DFT results

freestanding HfO2 membrane with (112) faces and 12 cation layers, derived from the tetragonal P42/nmc polymorph, Miller indices referred to a 3.6 × 3.6 × 5.2 Å cell, clean surface, symmetry-constrained
functional: r2SCAN+rVV10
remark: not checked against measurements; keeps its phase only while its symmetry is held
mean bond length in cation layer 1 (counted from the surface, mean of both faces): 2.076 Å
mean bond length in cation layer 2 (counted from the surface, mean of both faces): 2.124 Å
mean bond length in cation layer 3 (counted from the surface, mean of both faces): 2.118 Å
mean bond length in cation layer 4 (counted from the surface, mean of both faces): 2.151 Å
mean bond length in cation layer 5 (counted from the surface, mean of both faces): 2.147 Å
mean bond length in cation layer 6 (counted from the surface, mean of both faces): 2.138 Å

single Si-for-Ta substitution 4.0 Å under the terminating Al plane of Al3Ta(110), optimized geometry has Si off its nominal site
functional: rev-vdW-DF2
remark: this method missed its lab check on pure metals
substitution energy (Si taken from solid Si, Ta returned to solid Ta): 2.22 eV

the first transition state in the aqueous cleavage of the Ge-Ge bond of Ge(SiH3)2(OH)-GeH3 (a cluster model of SiGe) by HF2⁻, 3 further explicit waters, etchant at 1 mol/L, direct path with no adduct; at this point: Ge-F forms and Ge-Ge breaks
functional: B3LYP-D4/C-PCM
Ge-Ge distance (bond to the leaving group): 3.470 Å
magnitude of the imaginary frequency: 93 cm-1
Ge-F distance (forming bond): 1.859 Å
angle between the forming bond and the bond to the leaving group: 164 degrees

diamond cubic Si (Fd-3m), (H_{i}–O_{i}) defect complex, charge +1, Cs symmetry, local vibrational mode: the highest of 4, an asymmetric Si-H-Si stretch
functional: r2SCAN
remark: rough, as the stretch pulls hard on its neighbours
isotope shift of the harmonic wavenumber (D in place of the defect's H): -559.3 cm-1
harmonic H/D wavenumber ratio (D in place of the defect's H): 1.403

B2 PdCu, single-crystalline, (001) top surface, in-plane current with I ⟂ [100], specularity parameter p = 0 at all surfaces
functional: r2SCAN + a Boltzmann size-effect model
remark: not checked against measurements; its bulk resistivity comes from a calculation that missed its lab check
thin-film resistivity at 295 K (5 nm thick): 20.1 μΩ cm
thin-film resistivity at 295 K (10 nm thick): 12.4 μΩ cm
thin-film resistivity at 295 K (20 nm thick): 8.08 μΩ cm

SbClI + Cl⁺ + 2e⁻ channel in the electron ionization of gas-phase SbCl2I
functional: PBE0-D3(BJ)//ωB97X-D3(BJ)
remark: not checked against measurements
thermochemical threshold energy at 0 K: 16.24 eV

splitting of chemisorbed SiFI3 into adsorbed SiFI2 and an iodine adatom on Si-terminated Mo3Si(110)
functional: RPBE//rev-vdW-DF2
remark: the barrier may be too low, as DFT didn't follow the whole path
activation barrier from the adsorbed reactant: 0.17 eV
energy of the transition state relative to the gas-phase reactant: -0.62 eV

o-HfO2:Zr (Pca2₁, 75% of cations) with the dopants filling successive neighbouring cation planes stacked along [010], uniform switching with interconversion of polar and spacer layers, Zr24Hf8O64 supercell, no external stress
functional: LDA
remark: not checked against measurements
energy of the reversed state relative to the start, with the dopants left in place: 0.0 meV per formula unit
spontaneous polarization (half the charge switched along c): 56.6 μC/cm²